Calculated properties

Formula	Space group	System	Theory	Remark	Result	experimental value
Y₃ScHg₄	Im3̄m	-	DFT (PBE)	-	density of states within about 0.2 eV of the Fermi energy 1.099 states/eV per atom; G_VRH 26.98 GPa; VRH Young's modulus 71.41 GPa; elastic modulus C11 89.36 GPa; elastic modulus C12 56.28 GPa; elastic modulus C44 37.46 GPa	-
La₂PtSnO₆	R3̄	-	DFT (PBEsol)	-	density of states within about 0.2 eV of the Fermi energy 0.428 states/eV per atom	-
ordered Hf₁.₅Zr₁.₅Al₃C₅	P3̄m1	-	DFT (r2SCAN)	-	density of states within about 0.4 eV of the Fermi energy 0.082 states/eV per atom	-
Mn2CoPtNi12	I4/mmm	-	DFT (PBEsol)	-	crystal density 10.11 g cm⁻³; average distance from each atom to its closest neighbor 2.464 Å; a-axis lattice constant 4.981 Å; cell parameter along the c axis 14.14 Å; average Pt-site bond length (12 nearest neighbors) 2.513 Å	-
ordered W₀.₅Mo₀.₅Te₂	P6̄m2	+0.5% biaxial strain in the (0001) plane	LDA+SOC	-	direction-averaged hole mass mh (harmonic mean) 0.389 m_0	-
Sr₂SnTiO₆	P4/mmm	-	revTPSS	-	average volume per atom 12.9 Å3/atom	-
TaVH	Cm	-2% biaxial strain in the (001) plane	DFT (PBEsol)	-	maximum first-shell bond length around hydrogen 1.924 Å; (001) out-of-plane strain 2.617 %	-
In4NAs3	R3m	-1.2% biaxial strain in the (10-10) plane	PET-OMAD-S (machine-learned potential)	-	average volume per atom 24.5 Å3/atom	-
SiO₂	Pnma	at 8 GPa	PBE+D3(BJ)	-	enthalpy relative to the Ibam phase -310.8 meV/atom	-
ordered In₀.₂₅Al₀.₇₅As	Amm2	-0.5% biaxial strain in the (010) plane	DFT (PBEsol)	-	strain energy 0.523 meV/atom; average in-plane stress (σxx + σyy)/2 (tensile > 0) -0.680 GPa	-
TiReTe4	P-6m2	-	rev-vdW-DF2	doubtful	largest on-site spin moment 0.130 μB	-
W₂MoN₃	P6̄m2	-1% uniaxial strain along [1-100]	MACE-MPA-0 (machine-learned potential)	-	strain energy 1.685 meV/atom; uniaxial normal stress (compression negative) -5.532 GPa	-
TiPdCo2Si4	Pm	at 8 GPa	DFT (PBEsol)	-	a-axis lattice constant 4.424 Å; cell parameter along the b axis 3.777 Å; cell parameter along the c axis 5.777 Å; crystal density 6.623 g cm⁻³; average distance from each atom to its closest neighbor 2.328 Å; average Ti-site bond length (16 nearest neighbors) 2.841 Å	-
zincblende CdTe	-	-3% biaxial strain in the (001) plane, other dimensions held	PW91	-	theoretical minimum direct energy gap 0.762 eV	unstrained CdTe (zinc blende, F-43m): band gap 1.5 eV
In2Ga3PSb4	R3m	-2% biaxial strain in the (10-10) plane	PET-MAD-S 1.6 (machine-learned potential)	-	strain energy 7.232 meV/atom; average in-plane stress (σxx + σyy)/2 (tensile > 0) -1.985 GPa	-
Ni3Cu3Sn2	Pmm2	+2.4% uniaxial strain along [001]	DFT (PBE)	-	a-axis lattice constant 4.319 Å; cell parameter along the b axis 5.371 Å; cell parameter along the c axis 4.754 Å; crystal density 9.096 g cm⁻³; average distance from each atom to its closest neighbor 2.621 Å; min. Ni–1NN distance 2.582 Å	-
ordered Cd₀.₅Zn₀.₅WO₄	P2	-	DFT (LDA)	doubtful	direction-averaged hole mass mh (harmonic mean) 1.198 m_0	-
cubic Mn₃Ga	Fm3̄m	+1% biaxial strain in the (001) plane	DFT (PBE)	not the ground state	crystal density 8.162 g cm⁻³; average distance from each atom to its closest neighbor 2.494 Å; min. Mn–1NN distance 2.494 Å; maximum first-shell bond length around manganese 2.494 Å; (001) out-of-plane strain -1.675 %	unstrained Mn3Ga (tetragonal, I4/mmm): density 7184 kg/m³ (300 K, from X-ray cell)
ordered Ge₀.₅Si₂.₅N₄	Pm	+1.2% uniaxial strain along [001]	GFN1-xTB (tight binding)	-	average volume per atom 11.6 Å3/atom	-
In3GaN4	P3m1	-	DFT (PBE)	-	a-axis lattice constant 3.493 Å; cell parameter along the c axis 11.37 Å; crystal density 6.499 g cm⁻³; average distance from each atom to its closest neighbor 2.098 Å; min. N–1NN distance 1.952 Å; maximum first-shell bond length around nitrogen 2.204 Å	-
ordered Mg₀.₇₅Cd₀.₂₅F₂	Pm3̄m	-	HSE06@PBE	-	theoretical band-gap energy 6.64 eV	-
NaCl-type CsCl	-	at 2 GPa	DFT (r2SCAN)	-	a-axis lattice constant 6.762 Å; crystal density 3.616 g cm⁻³; average distance from each atom to its closest neighbor 3.381 Å; min. Cl–1NN distance 3.381 Å; maximum first-shell bond length around chlorine 3.381 Å; volume change -9.949 %	CsCl (halite type, Fm-3m) at ambient pressure: density 3.23 g/cm³ (high-temperature phase); CsCl (β (rock salt), Fm-3m) at ambient pressure: a = 7.11 Å (above 730 K)
ScIn₂GaO₆	R3	-	MACE-MPA-0 (machine-learned potential)	-	elastic modulus C44 66.77 GPa; Poisson's ratio νH in the Hill approximation 0.312; polycrystalline P-wave velocity 6.510 km s⁻¹; transverse sound velocity vt of the polycrystalline aggregate 3.404 km s⁻¹; Debye temperature ΘD from the average sound velocity 494.9 K	-
NbW₃S₇Se	Cm	+2% uniaxial strain along [100], other dimensions held	PBE+D3(BJ)	-	density of states within about 0.4 eV of the Fermi energy 0.240 states/eV per atom; strain energy 1.163 meV/atom; uniaxial normal stress (compression negative) 1.184 GPa	-